Simulation summary

titanium diffusion along the Σ5 (210)[001] symmetric tilt grain boundary in fcc copper | RPBE (remark: the same calculation in r2SCAN missed its lab check; may depend on the cell's width) | activation energy difference relative to bulk diffusion, along the easiest direction -0.77 eV | Qgb,min − Q_bulk + E_seg -1.06 eV
O diffusion along the coincidence interface of Mo(110) with TiN(001), domain-matched at 12:10 surface unit cells, 26.2° twist, TiN carrying strains of -1.9% and -4.1% | PBEsol (remark: the same calculation in r2SCAN missed its lab check; an idealized interface; the path in the bulk is nearly flat, and its top is unsure) | activation energy difference relative to bulk diffusion, along the easiest direction 1.31 eV | Qgb,min − Q_bulk + E_seg -1.33 eV